Computed values

Q: What does DFT (r2SCAN) give for Sr4SeS3 (C2/m)?
A: The formation energy from the elements is -2.44 eV per atom.

Q: What does DFT (r2SCAN) give for ordered AgGa0.5Al0.5Se2(121) (I-4)?
A: The specific surface energy is 0.49 J/m².

Task: estimate the r²SCAN+DMFT at 600 K with a fixed double counting, paramagnetic result for Zr3Fe4Sn4 (Pnma).
Answer: gap in the paramagnetic DMFT spectral function 0.0 eV, highest DMFT-calculated instantaneous local moment along the quantization axis 2.46 μ_B and long-lived local magnetic moment (DMFT) 2.11 μ_B

Q: What does DFT (r2SCAN) give for Ag2AlBS4 (I-4)?
A: The net spin moment is 0.00 Bohr magnetons per atom.

Q: What does DFT (r2SCAN) give for Y3Ni2Si2 (Pbcm) (remark: the magnetic order is undecided)?
A: The largest local moment is 0.09 μ_B, the magnetization is 0.06 T and the magnitude of the spin polarization at the Fermi level is 2 %.

Task: estimate the DD-r²SCANH result for C6H4P4N2F8 (P-1).
Answer: computed VBM–CBM gap 7.17 eV

Task: estimate the PBEsol+DMFT at 600 K with a fixed double counting result for La4Pd3Sn4 (R3).
Answer: magnetic-ion contribution to the states at the poorer edge of the DMFT gap (0 if there is no gap or a wide band sets it) 0.00 %

Task: estimate the DFT (r2SCAN) result for hexagonal Mg2Ni(10-15) (spin-unpolarized).
Answer: specific surface energy 1.22 J/m²

Q: What does DFT (r2SCAN) give for BeZnSi2P4 (I-42m)?
A: The bulk modulus is 98 GPa.

Task: estimate the r²SCAN+DMFT at 600 K with a fixed double counting, paramagnetic result for Hf4Fe4Ge7 (I4/mmm) (double counting: fixed, kelvin: 600).
Answer: gap in the paramagnetic DMFT spectral function 0.0 eV, largest long-lived local moment along one axis in paramagnetic DMFT 0.76 μ_B and highest DMFT-calculated instantaneous local moment along the quantization axis 1.88 μ_B

Q: What does hybrid DFT (HSE06) give for Y2HgO4 (C2/m)?
A: The computed VBM–CBM gap is 3.72 eV.

Q: What does the RPA on formation and cohesion (on r²SCAN's orbitals) give for rock-salt lead(II) telluride?
A: The E_coh (RPA) is 3.07 eV per atom and the ΔE_f^RPA is -0.462 eV per atom.
Experiment gives PbTe (Fm-3m) a cohesive energy of 2.41 eV per atom (heats of formation) and a formation enthalpy of -0.364 eV/atom.